First-principles data

DFT (PBEsol) predicts that Zn at the Σ11 (113)[1-10] symmetric tilt grain boundary in bcc Mo (one solute atom per 0.99 nm²) (remark: the same calculation in r2SCAN missed its lab check) has a segregation energy from a substitutional site in bulk Mo (negative if bound) (most stable site) of -0.58 eV.